Within RPBE, a single adatom of Co on the Cu(111) substrate capped with one pseudomorphic Pd layer (remark: not checked against measurements; the adatom is metastable, as it's lower once it enters or rearranges the surface; the adatom is partly embedded, or the surface buckles under it; the added element's arrangement is assumed) is found to have a lowest hopping diffusion barrier of 0.122 eV.